Computed values

Formula & Symmetry & Functional & Result \\
\hline
Sr2Rh3IrGa4 & P-4m2 & r2SCAN & Rh 4d orbital occupancy per atom 8.5; Rh 4d-band center vs. E$_F$ (occupied states) -2.25 eV; Ir 5d orbital occupancy per atom 8.2; Ir 5d-band center vs. E$_F$ (occupied states) -2.33 eV; Ga 4s orbital occupancy per atom 1.3; Ga 4s-band center vs. E$_F$ (occupied states) -6.71 eV \\
Sc$_2$SeSBr$_2$ & No. 25 & r2SCAN+rVV10 & electron band mass 1.50 mₑ \\
Ti8C3As2N3 & P-3m1 & r2SCAN & plasma frequency ω$_p$ 2.67 eV; v$_F$,rms 2.85 ×10⁵ m/s; ρ$_0$ × λ 21.1 ×10⁻¹⁶ Ω m²; min. plasma freq. 2.61 eV; largest principal plasma frequency 2.70 eV; ρλ along the most favorable axis 19.9 ×10⁻¹⁶ Ω m² \\
Ba$_3$Mo$_2$O$_9$ & No. 167 & r2SCAN & electron band mass 4.70 mₑ \\
LaAu2Ge2 & P4/nmm & r2SCAN & plasma frequency ω$_p$ 4.29 eV; v$_F$,rms 6.99 ×10⁵ m/s; ρ$_0$ × λ 20.4 ×10⁻¹⁶ Ω m²; min. plasma freq. 3.31 eV; largest principal plasma frequency 4.70 eV; ρλ along the most favorable axis 17.0 ×10⁻¹⁶ Ω m² \\
CuSiO$_3$·H$_2$O dioptase & - & r2SCAN+U & Cu 3d orbital occupancy per atom 9.2; occupied Cu 3d band center relative to the valence band maximum -2.93 eV; H 1s orbital occupancy per atom 0.4; occupied H 1s band center relative to the valence band maximum -7.23 eV; Si 3p orbital occupancy per atom 0.9; occupied Si 3p band center relative to the valence band maximum -4.81 eV \\
MgHg$_2$F$_6$ & No. 136 & r2SCAN & m$_n$* parallel to the (001) plane 0.48 mₑ; m$_e$* along c 0.46 mₑ \\
Sc5Ga2Bi & I4/mcm & r2SCAN & saturation magnetic polarisation J$_s$ 0.13 T; Fermi-level spin polarization 71 % \\